Computed values

| compound | symmetry | system | theory | remark | result |
|---|---|---|---|---|---|
| Co2VSiGe | Cmcm, no. 63 | - | optB86b-vdW | doubtful: it includes the strain energy of another functional's geometry | energy of mixing from Co2VSi2 and Co2VGe2 in the I4/mmm structure 13.31 meV/atom |
| PtNi5GeSi5 | Pm, no. 6 | neutral nickel vacancy defect (VNi) (site 4 of 5), simulation box of 24 atoms | DFT (r2SCAN) | - | density of states within about 0.4 eV of the Fermi level 0.290 states/eV per atom |